First-principles data

rev-vdW-DF2 gives adsorbed BH on Ru(0001) a shortest bond from adsorbate B to surface Ru of 2.11 Å and a B-H bond length within the adsorbate of 1.21 Å. r2SCAN+rVV10 predicts that SiH4 adsorbed on fluorinated MgO(111), with 13.1 bridging F per nm² (non-dissociative adsorption, θ = 1.09 nm⁻²) has a shortest nonbonded distance from adsorbate Si to surface F of 3.05 Å and a largest change in Si-H bond length on adsorption of 0.001 Å. HSE06 ΔSCF on r2SCAN+rVV10 geometries gives a Cl atom (bonded to 2 Zr of the surface) of reacted AlCl3 (split into AlCl2 (on O and Zr) and Cl (on Zr)) on clean monoclinic ZrO2(-111) surface (adsorbate coverage of 0.75 per nm²) (remark: not checked against measurements; other products may be lower) a core-level Cl 2p3/2 binding-energy shift (relative to Cl bonded to Al in gaseous AlCl3) of -3.14 eV. PBEsol on HSE06 geometries predicts that H_i in wurtzite GaN [P6_3mc, no. 186] (charge 0, spin 1/2, about C3v symmetry, nucleus: H with 3 Ga at 2.05 Å and 3 N at 2.14 Å, part of the defect and with the most spin) (remark: this charge is never the stable one) has an isotropic ¹H hyperfine coupling a of 999 MHz, an axial ¹H hyperfine coupling b (A∥ = a + 2b) of 0.57 MHz and a net spin on the atom (in its Voronoi cell) of 0.498 electrons.